Simulation summary

Q: What does MACE-MPA-0 (machine-learned potential) give for the (001) face of orthorhombic Bi2Se3 (5.7 Å film)?
A: The specific surface energy is 0.2 J m-2.

Q: What does GGA-PBEsol give for the (11-20) surface of CdZnSe2 (P3m1) (12.4 Å film)?
A: The specific surface energy is 0.3 J m-2.

Task: estimate the r²SCAN result for the (010) surface of V2O5 (Pmmn) (5.8 Å film) (remark: doubtful: it includes the strain energy of another functional's geometry).
Answer: specific surface energy 0.6 J m-2

In the lab, the (001) surface of KI (Fm-3m) shows a surface energy of 0.139 J/m² ((001) face, extrapolated to 0 K, cleavage or contact angle).
Task: estimate the SCAN result for the (001) face of KI (#225) (17.5 Å film) (remark: doubtful: it includes the strain energy of another functional's geometry).
Answer: specific surface energy 0.1 J m-2

Task: estimate the r2SCAN+rVV10 result for the (001) face of PdNiGeSi (#4) (16.7 Å film) (remark: doubtful: it includes the strain energy of another functional's geometry).
Answer: specific surface energy 1.2 J m-2

Task: estimate the GGA-PBE result for the (11-20) face of InAlSb2 (#160) (4.5 Å film).
Answer: specific surface energy 0.3 J m-2

Task: estimate the MACE-MPA-0 (machine-learned potential) result for the (11-20) face of ScAlO3 (#148) (10.2 Å film).
Answer: specific surface energy 1.4 J m-2

Task: estimate the r²SCAN result for the (001) face of rutile MoO2 (5.4 Å film).
Answer: specific surface energy 1.3 J m-2

Q: What does r2SCAN+rVV10 give for the (10-10) face of Hf2ZrCN2 (#164) (8.4 Å film) (remark: doubtful: it includes the strain energy of another functional's geometry)?
A: The specific surface energy is 3.1 J m-2.

Q: What does PET-OMat-S (machine-learned potential) give for the (110) face of NiCuZn2 (#47) (8.3 Å film)?
A: The specific surface energy is 1.2 J m-2.

Q: What does PET-MAD-S 1.6 (machine-learned potential) give for the (010) surface of Sn2Ge3S2Te3 (Cm) (8.3 Å film)?
A: The specific surface energy is 0.2 J m-2.

Task: estimate the MACE-MPA-0+D3(BJ) (machine-learned potential) result for the (001) face of cristobalite-type GeO2 (#92) (10.8 Å film).
Answer: specific surface energy 1.5 J m-2

When Cu (fcc, Fm-3m) is measured, the mean surface energy is 1.7 J/m².
Task: estimate the GGA-PBE result for the (0001) surface of hcp Cu (P63/mmc) (8.2 Å film) (remark: doubtful: it includes the strain energy of another functional's geometry).
Answer: specific surface energy 1.3 J m-2

Q: What does GGA-PBEsol give for the (110) face of B11 ZrAg (#129) (4.9 Å film)?
A: The specific surface energy is 1.6 J m-2.

Q: What does vdW-DF-C09 give for the (100) face of PtNiGe (#59) (5.6 Å film) (remark: doubtful: it includes the strain energy of another functional's geometry)?
A: The specific surface energy is 1.8 J m-2.

Q: What does GGA-PBE give for the (001) surface of MgTe (Fm-3m) (14.9 Å film)?
A: The specific surface energy is 0.2 J m-2.

Q: What does DFT-LDA give for the (010) surface of CaZrGa2Pb2 (Amm2) (6.5 Å film) (remark: doubtful: it includes the strain energy of another functional's geometry)?
A: The specific surface energy is 1.0 J m-2.

Task: estimate the PET-MAD-S 1.6 (machine-learned potential) result for the (100) face of Nb2WMo2 (#12) (13.0 Å film).
Answer: specific surface energy 2.7 J m-2

Q: What does PET-OMat-S (machine-learned potential) give for the (100) face of Ga5As2Sb3 (#44) (4.2 Å film)?
A: The specific surface energy is 0.4 J m-2.

Experiment gives Y2O3 (cubic, Ia-3) a mean surface energy of 1.66 J/m² (surface enthalpy).
Q: What does GGA-PBE give for the (0001) face of Y2O3 (#167) (5.1 Å film)?
A: The specific surface energy is 1.3 J m-2.

Task: estimate the MACE-MPA-0 (machine-learned potential) result for the (100) face of SrPbCuO3 (#44) (5.3 Å film).
Answer: specific surface energy 0.8 J m-2

Q: What does GGA-PBE give for the (110) face of CaF2-type NiSi2 (5.8 Å film)?
A: The specific surface energy is 1.3 J m-2.

Q: What does GGA-PBE give for the (001) face of FeB-type HfSi (5.2 Å film)?
A: The specific surface energy is 2.3 J m-2.

Task: estimate the r²SCAN result for the (010) face of ferroelectric orthorhombic HfO2 (10.0 Å film).
Answer: specific surface energy 2.1 J m-2

Q: What does SCAN give for the (11-20) face of SrCeO3 (#156) (7.7 Å film) (remark: doubtful: it includes the strain energy of another functional's geometry)?
A: The specific surface energy is 0.9 J m-2.

In experiments on SiO2 (quartz, P3121), the mean surface energy is 0.78 J/m² (powder).
Q: What does GGA-PBEsol give for the (0001) face of low quartz (SiO2) (7.3 Å film) (remark: doubtful: it includes the strain energy of another functional's geometry)?
A: The specific surface energy is 2.3 J m-2.

Task: estimate the GGA-PBE result for the (001) face of CoGa2 (#123) (17.1 Å film).
Answer: specific surface energy 1.1 J m-2

In experiments on Al2O3 (phase not stated), the mean surface energy is 0.905 J/m² (polycrystal).
Task: estimate the r²SCAN result for the (0001) surface of Al2O3 (P3121) (11.0 Å film) (remark: doubtful: it includes the strain energy of another functional's geometry).
Answer: specific surface energy 1.6 J m-2

Q: What does GGA-PBE give for the (0001) surface of hcp Ru (P63/mmc) (10.6 Å film) (remark: doubtful: it includes the strain energy of another functional's geometry)?
A: The specific surface energy is 2.6 J m-2.

Task: estimate the r²SCAN result for the (110) face of cubic LiI (6.4 Å film).
Answer: specific surface energy 0.3 J m-2

Q: What does PET-OMat-S (machine-learned potential) give for the (100) surface of perovskite BaZrS3 (Pnma) (7.1 Å film)?
A: The specific surface energy is 0.4 J m-2.

Task: estimate the GGA-PBE result for the (11-20) face of delafossite LaCuO2 (#166) (7.7 Å film).
Answer: specific surface energy 0.7 J m-2